Simulation summary

CrTi2ZrN4 [P2/m] by PBE -> magnetic moment 0.18 μB per atom
ordered Ru2Ge0.5Si0.5 [P-6m2] by HSE06 -> magnetic moment 0.55 μB per atom
Ba2RuNbO6 [P4/mmm] by PBE -> magnetic moment 0.13 μB per atom
μ-Mo6Co7, under biaxial strain of +1.6% in the (0001) plane by WC -> magnetic moment 0.15 μB per atom